Computed values

WTi4HgF4 (Cm, #8) was studied in r2SCAN+rVV10, where its highest magnetic moment on any atom equals 0.33 μ_B, its μ_0M_s equals 0.09 T, its magnitude of the spin polarization at the Fermi level equals 50 % and its energy by which FM order is favored over the best competing order equals 8 meV per magnetic atom.
Within PBE, CoFe2Mn3As3 (Amm2, #38) is found to have a highest magnetic moment on any atom of 3.02 μ_B, a μ_0M_s of 1.20 T, a magnitude of the spin polarization at the Fermi level of 50 % and an energy by which FM order is favored over the best competing order of 79 meV per magnetic atom.
Ti3CrO6 (P1, #1) was studied in r2SCAN+U, where its highest magnetic moment on any atom equals 2.41 μ_B, its μ_0M_s equals 0.00 T and its energy by which FM order is favored over the best competing order equals -22 meV per magnetic atom.
FeCsSiO4 (P31c, #159) was studied in r2SCAN+U, where its highest magnetic moment on any atom equals 3.82 μ_B, its μ_0M_s equals 0.00 T and its energy by which FM order is favored over the best competing order equals -12 meV per magnetic atom.
VCl3 (vanadium trichloride) (R-3c, #167) was studied in r2SCAN+U+rVV10, where its highest magnetic moment on any atom equals 1.79 μ_B, its μ_0M_s equals 0.28 T and its energy by which FM order is favored over the best competing order equals 9.9 meV per magnetic atom.
Fe2Mn5Cd2S10 (C2, #5) was studied in r2SCAN+rVV10, where its highest magnetic moment on any atom equals 4.14 μ_B, its μ_0M_s equals 0.00 T and its energy by which FM order is favored over the best competing order equals -267 meV per magnetic atom.
Within r2SCAN+U, FeTiB2O6 (P-3, #147) is found to have a highest magnetic moment on any atom of 3.55 μ_B, a μ_0M_s of 0.00 T and an energy by which FM order is favored over the best competing order of -6 meV per magnetic atom.
MnRe2O8 (manganese perrhenate) (Cm, #8) was studied in r2SCAN+U, where its highest magnetic moment on any atom equals 4.10 μ_B, its μ_0M_s equals 0.00 T and its energy by which FM order is favored over the best competing order equals -4 meV per magnetic atom.
Within r²SCAN, MnFe (P4/mmm) is found to have a highest magnetic moment on any atom of 3.50 μ_B, a μ_0M_s of 1.15 T, a magnitude of the spin polarization at the Fermi level of 29 % and an energy by which FM order is favored over the best competing order of -117 meV per magnetic atom.
double perovskite OsBa2LiO6 was studied in PBE, where its highest magnetic moment on any atom equals 0.22 μ_B, its μ_0M_s equals 0.00 T, its magnitude of the spin polarization at the Fermi level equals 0.0 % and its energy by which FM order is favored over the best competing order equals -2 meV per magnetic atom.
Within PBE, Sc2Pd (I4/mcm) is found to have a highest magnetic moment on any atom of 0.20 μ_B, a μ_0M_s of 0.14 T, a magnitude of the spin polarization at the Fermi level of 48 % and an energy by which FM order is favored over the best competing order of 3 meV per magnetic atom.
Within r²SCAN, NiNaS2 (R3m, #160) is found to have a highest magnetic moment on any atom of 0.87 μ_B, a μ_0M_s of 0.17 T, a magnitude of the spin polarization at the Fermi level of 100 % and an energy by which FM order is favored over the best competing order of 14 meV per magnetic atom.